DFT results

[r²SCAN+rVV10] stepped Ag(100) surface with a single Rh adatom at a close-packed step (remark: this method missed its lab check on metal adatoms; one such structure, met by chance): adsorption energy from the free atom, once it has entered or rearranged the surface = -4.231 eV
[LDA on r²SCAN+rVV10 geometries] 6-cation-layer rutile (P42/mnm) GeO₂(110) slab in vacuum, unpassivated slab, 2×1 in-plane supercell, 2 Y in place of Ge and 1 missing O per 36 Å², dopants in the second cation plane (remark: the same calculation in r2SCAN+rVV10 missed its lab check): segregation energy from the film's middle (negative if favorable) = -0.258 eV per Y
[r²SCAN ΔSCF on r²SCAN+rVV10 geometries] α-cristobalite SiO₂(101) with 4.9 Q³ silanols/nm², C atom (in a molecule with no bond to the surface; bonded to H, 2 C and Ru; C-C 1.44 to 1.52 Å, C-Ru 2.16 Å; one of 4 alike) of intact adsorbed (benzene)(1,3-cyclohexadiene)ruthenium, adsorption density 0.61 nm⁻² (remark: not checked against measurements): core-level C 1s binding-energy shift (relative to C bonded to H, 2 C and Ru in gaseous Ru(C6H6)(chd), a mean over 4 such atoms) = -0.05 eV, initial-state part of the C 1s shift (relative to C bonded to H, 2 C and Ru in gaseous Ru(C6H6)(chd), a mean over 4 such atoms) = 0.66 eV, final-state (screening) part of the C 1s shift (relative to C bonded to H, 2 C and Ru in gaseous Ru(C6H6)(chd), a mean over 4 such atoms) = -0.71 eV
[LAK on r²SCAN geometries] amorphous Ga₂O₃, Ga atom (bonded to 4 O; 3.57 Å from the defect) at interstitial H (charge -1; as a hydroxyl; nearest metals Ga at 2.4 Å, Ga at 2.5 Å, Ga at 2.7 Å, Ga at 3.3 Å and Ga at 3.3 Å) (remark: such values missed their lab check; a learned potential made the glass; metals trap two of the electrons; includes a lasting rearrangement of the glass): quadrupole coupling C_Q of ⁷¹Ga = -13.4 MHz
[r2SCAN] amorphous Ga-Zn mixed oxide with a molar Ga-to-Zn ratio of 1:2, H atom (neighbours Ga at 1.67 Å (which has 4 O), Zn at 1.97 Å (3 O); nearest O at 2.65 and 2.73 Å) at an O vacancy holding one H (charge +1; as H on metal; the missing O was bonded to 1 Ga and 3 Zn; nearest metals Ga at 1.9 Å, Zn at 2.0 Å, Zn at 2.5 Å, Zn at 2.6 Å and Zn at 3.5 Å) (remark: such values missed their lab check, which had only other elements; a learned potential made the glass): quadrupole coupling C_Q of ²H = 0.059 MHz, field-gradient asymmetry η = 0.13
[r2SCAN] Ni interstitial in a-GeO₂, average of the lowest-energy sites of the cells (remark: not checked against measurements; a learned potential made the glass; charge or spin leaves the guest in some cells; inside a band): transition level above valence band (0/-1) = 4.23 eV
[r²SCAN ΔSCF on r²SCAN+rVV10 geometries] hydroxylated wurtzite ZnO(0001), with 5.6 bridging OH per nm², surface Zn atom (bonded to 3 O, and to O of the adsorbate; 1.2 Å below the adsorbate-free surface's top heavy atom) beside reacted H2O2 (split into HO2 (on Zn) and H (on O)), coverage 0.92 per nm² (remark: the slab has an unscreened polarization field; the slab's own field lowers the top's lines by roughly 0.2 eV against the substrate's; its calibration, in a metal, may not carry over; other products may be lower): core-level Zn 2p3/2 binding energy (from the vacuum level of the adsorbate-free surface, calibrated to one measured line) = 1024.18 eV
[r2SCAN] Zn₂SnO₄ (P₄₁₂₂) with Ti replacing 25% of the Sn atoms, i.e. 3.1×10²¹ Ti atoms per cm³, neutral dopants arranged periodically, fixed undoped r2SCAN cell, without spin-orbit interaction (remark: not checked against measurements): shift of the valence band edge on doping (aligned at the host's cores) = 0.006 eV, spectral weight kept by the valence band edge = 96 %, share of the valence band edge on Ti = 0.4 %, shift of the conduction band edge on doping (aligned at the host's cores) = 0.337 eV, spectral weight kept by the conduction band edge = 90 %, share of the conduction band edge on Ti = 1.3 %
[optB88-vdW on rev-vdW-DF2 geometries] bare Pt(111), ordered monolayer of the amine C10H6F17N (R-NH2 → RNH2*, R = 1H,1H,2H,2H-perfluorodecyl), 2.5 molecules per nm², 1 per cell (remark: this kind of calculation missed its lab check; such changes were mostly too negative; noisy by about 0.05 eV): change in work function on coating = -1.41 eV
[r²SCAN on HSE06 geometries] α-Al₂O₃, Zr–Mg defect pair (Zr_Al–Mg_Al), charge +1, spin 1/2, about C1 symmetry, nucleus: Al with 6 O at 1.85 to 1.95 Å, 3.28 Å from the atom with the most spin: net spin on the atom (in its Voronoi cell) = -0.001 electrons
[PBE0-D3(BJ)/SMD//B3LYP-D4] aqueous Zr(OH)₃-OZr(OH)₃ + H₃PO₄ reaction (Zr–O cleavage, ZrO₂ cluster model), 1 M etchant, 2 more waters treated explicitly, bond from the metal to the incoming group forms first (remark: this method missed its lab check; another path, with a much lower barrier, may be taken instead; the metal has fewer neighbors than in many solids, so may react far more easily than its film; the metal may hold too few waters; ωB97M-V's barriers on metals are below measured ones; forms with a further bridge, which can be much lower, were left out): Gibbs energy barrier at 25 °C (largest rise from the reactants or any minimum reached first) = 42.4 kJ/mol, log10 of the Eyring rate per bond in s⁻¹ (25 °C, 1 mol/L of etchant) = 5.4
[HSE06 on r²SCAN geometries] amorphous oxide with a metal composition of In:Ga:Zn = 1:2:1, Zn atom (bonded to 4 O; 3.55 Å from the defect) at an O vacancy holding one H (charge -1; as H on metal; the missing O was bonded to 1 In, 1 Ga and 1 Zn; nearest metals Ga at 1.8 Å, Zn at 2.1 Å, In at 2.6 Å, Zn at 3.0 Å and Ga at 3.2 Å) (remark: such values missed their lab check; a learned potential made the glass; it may ionize in a larger cell; metals trap two of the electrons, and in HSE06 such forms are almost never as stable as charge +1; the sign means little, as η is near 1): quadrupole coupling C_Q of ⁶⁷Zn = -19.8 MHz
[r²SCAN on HSE06 geometries] diamond (C), Co on a lattice site (Co_C), charge 0, spin 1/2, about C2v symmetry, nucleus: C with 4 C at 1.51 to 1.55 Å, 2.62 Å from the atom with the most spin, mean of 4 alike (remark: in a test radical the isotropic part was over 25% off the all-electron value): isotropic ¹³C hyperfine coupling a = 11.6 MHz, axial ¹³C hyperfine coupling b (A∥ = a + 2b) = 1.64 MHz
[LAK on r²SCAN geometries] amorphous Ga-Zn mixed oxide with a molar Ga-to-Zn ratio of 5:1, O atom (bonded to 2 Ga and 2 Zn at 1.90 to 2.07 Å), defect-free, melt-quenched sample 6 (remark: such values missed their lab check; a learned potential made the glass): quadrupole coupling C_Q of ¹⁷O = 1.42 MHz
[RPBE on r²SCAN geometries] Re interstitial in a-Hf₄₁Si₁₁N₄₈, initially placed in the largest voids and relaxed, averaged over sites (remark: not checked against measurements; a learned potential made the glass): solution energy (against bulk Re) = 1.31 eV
[HISS] Ge vacancy near the GeO₂/Ge(001) interface, 0.1 Å from interface 2 in a-GeO₂, coordinated by 1 Ge and 3 O (remark: one site in one model; one charge is only metastable; includes a wider rearrangement of the stack; the carrier is trapped on other atoms nearby; not converged with the cell's size; the same calculation in HSE06 missed its lab check): transition level above valence band of Ge (+2/+1) = -0.26 eV, transition level above valence band of Ge (+1/0) = -0.76 eV
[HSE06] tetragonal SrTiO₃ (space group I4/mcm, no. 140), Ir substituting for Ti (Ir_Ti), charge +2, spin 3/2, about C1 symmetry, nucleus: O with 1 Ir at 1.89 Å, 1 Ti at 2.13 Å and 2 Sr at 2.72 to 2.76 Å, 1.89 Å from the atom with the most spin (remark: some of the distortion may be the host's own): principal ¹⁷O hyperfine value (smallest in size) = 7.48 MHz, principal ¹⁷O hyperfine value (middle in size) = -11.8 MHz, principal ¹⁷O hyperfine value (largest in size) = -13.4 MHz, core-polarization part of the isotropic ¹⁷O hyperfine coupling = 10.4 MHz
[ωB97M-V//ωB97X-D3(BJ)] the gas-phase dissociation Sn(OEt)4⁺ (rearranged) → Sn(OEt)3 + OEt⁺ (rearranged) (remark: not checked against measurements): dissociation energy at 0 K = 1.09 eV
[HSE06] rutile GeO₂ (space group P4₂/mnm, no. 136), Co substituting for Ge (Co_Ge), charge -2, spin 3/2, about D2h symmetry, nucleus: O with 3 Ge at 1.87 to 1.90 Å, 4.46 Å from the atom with the most spin, mean of 8 alike: principal ¹⁷O hyperfine value (smallest in size) = -0.32 MHz, principal ¹⁷O hyperfine value (middle in size) = -0.35 MHz, principal ¹⁷O hyperfine value (largest in size) = -0.96 MHz, core-polarization part of the isotropic ¹⁷O hyperfine coupling = 0.07 MHz
[r²SCAN with HSE06 band edges] ferroelectric LiNbO₃, Sn substituting for Nb (Sn_Nb), optimal growth conditions for doping, Sn at -3.41 eV and Nb at -7.72 eV on a chemical-potential scale where the pure elements are 0 (remark: not checked against measurements): formation energy with Fermi level at valence band top (charge +2) = -0.10 eV, formation energy with Fermi level at valence band top (charge +1) = 0.88 eV
[rev-vdW-DF2//r²SCAN+rVV10] bare β-Mo2N(001), etch step *NH + HF(g) → F (on 1 Mo) + *NH-H (HF splitting its H-F bond; once the site has reacted with 1 HF), 1.44 nm² cell (remark: not checked against measurements; a higher saddle may lie on the way; its electronic state is in doubt; r2SCAN+rVV10's magnetism here may be an artefact; the saddle covers only a later part of the step; the saddle covers only part of the step; the surface is metastable, as it has a lower form): reverse barrier = 1.35 eV
[PBEsol on HSE06 geometries] 4H-SiC (space group P63mc), B on Si's site next to S on C's site, 4H polytype, charge 0, spin 1/2, on the hexagonal site of C and the hexagonal site of Si, about Cs symmetry, nucleus: C with 4 Si at 1.89 Å, 3.57 Å from the atom with the most spin, mean of 2 alike (remark: the cell is far too small for this state; sensitive to the k-mesh): isotropic ¹³C hyperfine coupling a = 32.2 MHz, axial ¹³C hyperfine coupling b (A∥ = a + 2b) = -0.15 MHz, net spin on the atom (in its Voronoi cell) = 0.007 electrons
[HSE06 ΔSCF on r²SCAN geometries] rock-salt MgO, H–Ti defect pair (Hᵢ–Ti_Mg), charge +1, atom: Mg with 1 H at 1.92 Å and 6 O at 2.05 to 2.26 Å, 1.9 Å from the defect (remark: such values missed their lab check, which had only other elements; the frozen core may make Mg's shifts 10 to 20% too large): core-level Mg 2p binding-energy shift (relative to the perfect crystal) = 0.74 eV
[HSE06] monoclinic HfO₂ (space group P2₁/c, no. 14), Cu–Sn defect pair (Cuᵢ–Sn_Hf), charge 0, spin 1/2, about C1 symmetry, nucleus: Sn with 5 O at 2.03 to 2.21 Å and 1 Cu at 2.45 Å, part of the defect and with the most spin (remark: this charge is never the stable one): net spin on the atom (in its Voronoi cell) = 0.354 electrons, net s spin on the atom (in its PAW sphere) = 0.416 electrons, net p spin on the atom (in its PAW sphere) = 0.065 electrons, net d spin on the atom (in its PAW sphere) = -0.001 electrons, net f spin on the atom (in its PAW sphere) = 0.001 electrons
[r2SCAN] AlN (space group P6₃mc, no. 186), indium on the aluminum site at the undissociated basal-plane screw dislocation, Burgers vector 1/3⟨11-20⟩, line along ⟨11-20⟩, core structure: shuffle set, in the middle of a six-membered ring, one defect per 12.4 Å of line (remark: this method missed its lab check in Si): binding energy to the dislocation (positive if they attract, Fermi level 0.28 eV above the valence band) = 1.10 eV, binding energy to the dislocation (positive if they attract, Fermi level 4.6 eV above the valence band) = 2.07 eV
[HSE06+D3(BJ)] W substituting for Hf near the interface of amorphous HfO₂ on single-layer WSe₂, layer: amorphous HfO₂, distance from interface 1: 2.7 Å, bonded atoms: 7 O (remark: one site in one model; this method missed its lab check): isotropic W-183 hyperfine coupling of the atom with the most spin (charge state 0) = -49.3 MHz
[ωB97M-V/C-PCM//B3LYP-D4] Ge silicate Ge-O scission by HF₂⁻ (GeF₃-OSi(OH)₃ cluster, aqueous phase), associative pathway, 3 additional explicit waters, etchant concentration 1 mol/L (remark: this method missed its lab check; the change with temperature is unreliable): log10 of the Eyring rate per bond in s⁻¹ (80 °C, 1 mol/L of etchant) = 7.9
[r²SCAN+rVV10] Hf₀.₅Zr₀.₅O₂:(Al,Mo) in the polar Pca2₁ phase, on 12.5% and 6.25% of cation sites respectively, stress-free, single Hf₁₃Zr₁₃Al₄Mo₂O₆₄ special quasirandom structure, collective polarization reversal through the Pbcm intermediate with oxygen crossing the cation planes (remark: this method missed its lab check; real films switch at far lower fields): intrinsic coercive field from the path's steepest slope (forward) = 14.3 MV/cm, intrinsic coercive field from the path's steepest slope (backward) = 16.3 MV/cm
[r2SCAN] amorphous oxide with a metal composition of In:Ga:Zn = 2:1:1, Ga atom (bonded to 4 O; 3.04 Å from the defect) at an O vacancy (charge +2; the missing O was bonded to 1 In, 2 Ga and 1 Zn; nearest metals Ga at 2.1 Å, Ga at 2.3 Å, In at 2.7 Å, Ga at 3.0 Å and Zn at 3.0 Å) (remark: such values missed their lab check; a learned potential made the glass; includes a lasting rearrangement of the glass): quadrupole coupling C_Q of ⁷¹Ga = 21.0 MHz, field-gradient asymmetry η = 0.35
[PBEsol] β-Si3N4(0001) with 6.0 NH2 and 6.0 NH per nm², band of the antisymmetric Si-N stretch of NH bonded to two Si (one mode per cell) at the reacting site before the step Ru(dmbd)(CO)3 → Ru(dmbd)(CO)2* + CO (dmbd = 2,3-dimethylbutadiene), 1.5 nm² cell (remark: such values missed their lab check in r2SCAN+rVV10; less sure, as it couples to atoms that were held): harmonic wavenumber = 931 cm-1
[HSE06 on r²SCAN geometries] amorphous In-Ga-Zn oxide (In:Ga:Zn = 3:1:1), nearest metal to an H on metal at interstitial H (charge -1) (remark: such values missed their lab check, which had only other elements; a learned potential made the glass; some sites aren't minima in HSE06; some sites include a lasting rearrangement of the glass; most sites probably have a lower form): size of the quadrupole coupling C_Q of ¹¹⁵In (mean over 18 sites where that is In) = 284 MHz, size of the quadrupole coupling C_Q of ¹¹⁵In (lowest of 18 sites where that is In) = 134 MHz, size of the quadrupole coupling C_Q of ¹¹⁵In (highest of 18 sites where that is In) = 452 MHz, scatter (1σ) of the size of the quadrupole coupling C_Q of ¹¹⁵In (over 18 sites where that is In) = 85 MHz, size of the quadrupole coupling C_Q of ¹¹⁵In (mean over the 4 sites where it's bonded to 4 O and 1 H) = 278 MHz, size of the quadrupole coupling C_Q of ¹¹⁵In (mean over the 14 sites where it's bonded to 5 O and 1 H) = 286 MHz
[r²SCAN+rVV10//rev-vdW-DF2] SiH₃SiH₂ adsorbed on the Si-terminated NiSi₂(111) surface pre-covered by 15.6 Ni nm⁻², 1.15 nm² of surface per periodic cell (remark: the same calculation in rev-vdW-DF2 missed its lab check on clean surfaces): formation energy (against SiH4(g) and H2(g)) = -2.88 eV, change in adsorption energy from the clean surface (positive if weaker) = -2.08 eV